Computed values

A surface Hf atom (bonded to 5 O; 3.1 Å below the adsorbate-free surface's top heavy atom) beside reacted SiH2 (turned into H3OSi (with OH from the slab, on O)) on HfO₂ (amorphous, 6.7 surface OH per nm²) (coverage 0.84 × 10¹⁴ cm⁻²) was studied in r2SCAN ΔSCF on r2SCAN+rVV10 geometries (remark: its lab check passed, but had no case like this; one small patch, and a learned potential made the glass; its calibration, in a metal, may not carry over; other products may be lower; less sure, as electrons probably drifted into a level that the hole pulls down; less sure for a transition metal in a compound), where its Hf 4f7/2 BE (vs. E_vac of the adsorbate-free surface, one-point calibration to experiment) equals 20.20 eV.